First-principles data

[mBEEF] GaIn3As3Sb (R3m), Ge_{Ga} center, 1 in 4 (remark: doubtful: it includes the strain energy of another functional's geometry): substitution energy E_sub = 1.0 eV